First-principles data

DFT (r2SCAN) run on monoclinic As2Nb5P4Ta (Cm), neutral Ta-on-Nb antisite (site 4 of 5), 36-site supercell finished: average DOS within approximately ±0.4 eV of the Fermi level = 0.215 states/eV per atom
rVV10 run on orthorhombic niobium molybdenum tin sulfide NbMoSn2S8 (Pmm2), Ti atom occupying a Sn lattice site (site 2 of 2), on 1 of 4 sublattice sites finished: average DOS within approximately ±0.4 eV of the Fermi level = 0.539 states/eV per atom
SOGGA run on tetragonal O4V2Zn, Cu atom occupying a Zn lattice site, on 1 of 4 sublattice sites (remark: not the ground state) finished: average DOS within approximately ±0.4 eV of the Fermi level = 0.683 states/eV per atom, DOS spin polarization near EF = 77.61 %, total magnetic moment per cell = 14.51 μB, maximum spin magnetic moment on a single atom = 1.650 μB
HSEsol run on ZrTi4Se10 (P-3m1), neutral Ti vacancy (site 2 of 2), 45-atom cell finished: average DOS within approximately ±0.4 eV of the Fermi level = 0.212 states/eV per atom
DFT (r2SCAN) run on rhombohedral indium bismuth oxide InBiO2 (R-3m) finished: average DOS within approximately ±0.4 eV of the Fermi level = 0.128 states/eV per atom
DFT (PBEsol) run on tetragonal strontium gold arsenide SrAu4As2 (P42/mnm) finished: average DOS within approximately ±0.4 eV of the Fermi level = 0.315 states/eV per atom
DFT (PBEsol) run on Y8Ge5S (I-4), Sb substituting for Ge (site 2 of 2), 1 in 10 finished: average DOS within approximately ±0.4 eV of the Fermi level = 0.671 states/eV per atom
AM05 run on delta-AuSn, Ag atom occupying an Au lattice site, with 12.5% silver finished: average DOS within approximately ±0.4 eV of the Fermi level = 0.374 states/eV per atom
vdW-DF-cx run on AlC3Ta4 MAX phase, Fe atom occupying a Ta lattice site (3-fold site), with 4.17% iron finished: average DOS within approximately ±0.4 eV of the Fermi level = 0.298 states/eV per atom
hybrid DFT (HSE06) run on tetragonal Fe8Al intermetallic (I4/mmm), neutral H interstitial defect, 27-site supercell finished: average DOS within approximately ±0.4 eV of the Fermi level = 0.347 states/eV per atom, DOS spin polarization near EF = -45.42 %, total magnetic moment per cell = 66.59 μB, maximum spin magnetic moment on a single atom = 3.016 μB
hybrid DFT (HSE06) run on orthorhombic ordered Ta0.8Nb0.2W (Cmmm) finished: average DOS within approximately ±0.4 eV of the Fermi level = 0.600 states/eV per atom
hybrid DFT (HSE06) run on L12 Ir3Nb, Ti atom occupying an Ir lattice site, on 1 of 24 sublattice sites finished: average DOS within approximately ±0.4 eV of the Fermi level = 0.301 states/eV per atom
MS-PBEl run on tetragonal Pd6AuZn intermetallic (P4/mmm), neutral Pd-on-Au antisite, 32-site supercell finished: average DOS within approximately ±0.4 eV of the Fermi level = 0.980 states/eV per atom
HSE12s run on orthorhombic Au4In5Sn3 intermetallic (Fmm2), neutral Au vacancy, 24-site supercell (remark: doubtful) finished: average DOS within approximately ±0.4 eV of the Fermi level = 0.304 states/eV per atom
hybrid DFT (HSE06) run on rhombohedral scandium zirconium phosphide ScZrP2 (R-3m), neutral Zr vacancy, 52-site supercell finished: average DOS within approximately ±0.4 eV of the Fermi level = 0.245 states/eV per atom
hybrid DFT (HSE06) run on Ba2CuO4 (I4/mmm) finished: average DOS within approximately ±0.4 eV of the Fermi level = 0.151 states/eV per atom
WC run on gamma-TiAl (P4/mmm), As substituting for Al, 12.5% As finished: average DOS within approximately ±0.4 eV of the Fermi level = 0.776 states/eV per atom
DFT (PBEsol) run on triclinic Ca5Pt2 intermetallic (P-1), Y atom occupying a Ca lattice site (10-fold site), on 1 of 20 sublattice sites finished: average DOS within approximately ±0.4 eV of the Fermi level = 0.586 states/eV per atom
DFT (r2SCAN) run on VMo4 (R-3m), Zr substituting for V, 1 in 7 finished: average DOS within approximately ±0.4 eV of the Fermi level = 0.525 states/eV per atom
r2SCAN+rVV10 run on trigonal zirconium titanium telluride ZrTi2Te6 (P-31m), Ta atom occupying a Ti lattice site, on 1 of 6 sublattice sites finished: average DOS within approximately ±0.4 eV of the Fermi level = 0.440 states/eV per atom
hybrid DFT (HSE06) run on Sc6Ge2PS3 (P-1), Se substituting for S (site 1 of 2), 1 in 9 finished: average DOS within approximately ±0.4 eV of the Fermi level = 0.181 states/eV per atom
r2SCAN+SOC run on trigonal hafnium zirconium tin nitride HfZr3Sn2N2 (P3m1), Na atom occupying a Zr lattice site (site 1 of 3), on 1 of 12 sublattice sites finished: average DOS within approximately ±0.4 eV of the Fermi level = 0.426 states/eV per atom
DFT (PBEsol) run on orthorhombic nickel tin selenide Ni3SnSe4 (Amm2) (remark: doubtful: it relaxed to a cell whose proportions differ from the given one's by over 8%) finished: average DOS within approximately ±0.4 eV of the Fermi level = 0.813 states/eV per atom
DFT (LDA) run on rhombohedral calcium iridium silicide Ca2IrSi (R3m) finished: average DOS within approximately ±0.4 eV of the Fermi level = 0.749 states/eV per atom